Simulation summary

1. Zr2Ti2SnSb (space group I4mm): WC E_form -0.6 eV atom⁻¹
2. YInS2 (space group R-3m): PBEsol E_form -1.4 eV atom⁻¹
3. CsNaHgS2 (space group I-4m2): SevenNet-0 (machine-learned potential) E_form -0.8 eV atom⁻¹
4. LaLu4AgS8 (space group R3m): PET-OMat-S (machine-learned potential) E_form -1.8 eV atom⁻¹
5. W2AlSb3 (space group P-4m2): PBEsol E_form 0.3 eV atom⁻¹
6. Cu2ZnCl4 (space group P-42m): r²SCAN E_form -0.9 eV atom⁻¹
7. Sn4Se3Te (space group Cmmm): PBEsol E_form -0.4 eV atom⁻¹
8. Ca2Ge2Te3Se (space group Pm): rev-vdW-DF2 E_form -0.9 eV atom⁻¹
9. Hf2MoIn (space group P4/mmm): HSE06 E_form -0.3 eV atom⁻¹
10. MgZn2CdTeSSe2 (space group Pm): MS2 (remark: doubtful: it includes the strain energy of another functional's geometry) E_form -0.7 eV atom⁻¹
11. Sc6As2PS3 (space group C2/m): r²SCAN E_form -1.9 eV atom⁻¹
12. RuRh3 (space group Pmmm): r²SCAN E_form 0.0 eV atom⁻¹
13. Rh4As4SO3 (space group Cm): vdW-DF-cx (remark: doubtful: it includes the strain energy of another functional's geometry) E_form -0.7 eV atom⁻¹
14. Ge2W (space group I4/mmm): rev-vdW-DF2 E_form 0.2 eV atom⁻¹
15. Ba6ZrSe8 (space group Fm-3m): revTPSS (remark: doubtful: it includes the strain energy of another functional's geometry) E_form -2.0 eV atom⁻¹
16. Zr2CdN (space group Cmcm): r2SCAN+rVV10 E_form -1.1 eV atom⁻¹
17. CdRhNiPb (space group F-43m): RPA@r2SCAN E_form 0.0 eV atom⁻¹
18. CoIn4 (space group Pm-3m): PET-OMat-S (machine-learned potential) E_form 0.0 eV atom⁻¹
19. In6N3S2O (space group C2/m): r2SCAN+rVV10 E_form -0.3 eV atom⁻¹
20. Ga2Al2BN5 (space group R3m): PBEsol E_form -0.9 eV atom⁻¹
21. In6P2As3Sb (space group Pmm2): LDA (remark: doubtful: it includes the strain energy of another functional's geometry) E_form -0.2 eV atom⁻¹
22. KCu2SbSe4 (space group I-42m): PBEsol E_form -0.3 eV atom⁻¹
23. Cs2Na2PoTe (space group Imma): HSE06 E_form -1.1 eV atom⁻¹
24. PbSn5Se6 (space group C2/m): r²SCAN E_form -0.5 eV atom⁻¹